Calculated properties

Sc₆AsS₄(001) surface (Cmcm), top layer a half layer of Sc, then S and Sc by r2SCAN -> E_surf 1.1 J m-2
BaSr₂AlO₄F (I4/mcm), vacancy on the strontium sublattice by r²SCAN with HSE06 band edges (remark: further charges may be stable) -> unpaired-spin count for q = -1 1, unpaired-spin count for q = -2 0.00